First-principles data

Within GGA-PBE, ordered Ge$_{0.25}$Si$_{0.75}$ (P2$_1$/m) is found to have a shortest bond length from Ge to its first coordination sphere of 2.400 angstrom and a distance from Ge to its farthest first-shell neighbor of 2.441 angstrom.

Within GGA-PBEsol, PdNi3GeSi3 (Pm) is found to have a shortest bond length from Ge to its first coordination sphere of 2.294 angstrom and a distance from Ge to its farthest first-shell neighbor of 2.801 angstrom.

CdGeN2 (P3m1) (+1% biaxial strain in the (0001) plane) was studied in GGA-PBE (remark: doubtful), where its shortest bond length from Ge to its first coordination sphere equals 1.789 angstrom and its distance from Ge to its farthest first-shell neighbor equals 1.789 angstrom.

PbGeO2 (Cm) was studied in rev-vdW-DF2, where its shortest bond length from Ge to its first coordination sphere equals 1.901 angstrom and its distance from Ge to its farthest first-shell neighbor equals 1.978 angstrom.

Within GGA-PBEsol, Ti2SiGe (C2/m) is found to have a shortest bond length from Ge to its first coordination sphere of 2.616 angstrom and a distance from Ge to its farthest first-shell neighbor of 2.879 angstrom.

ZrVSiGe (Pmm2) (+2.4% biaxial strain in the (001) plane, other dimensions held) was studied in GGA-PBEsol (remark: doubtful), where its shortest bond length from Ge to its first coordination sphere equals 2.685 angstrom.

Within GGA-PBE, ordered Ge$_{1.5}$Si$_{1.5}$N$_4$ (Cc) is found to have a shortest bond length from Ge to its first coordination sphere of 1.815 angstrom and a distance from Ge to its farthest first-shell neighbor of 1.883 angstrom.

TaNi3GeSi3 (Pm) was studied in GGA-PBEsol, where its shortest bond length from Ge to its first coordination sphere equals 2.443 angstrom and its distance from Ge to its farthest first-shell neighbor equals 2.901 angstrom.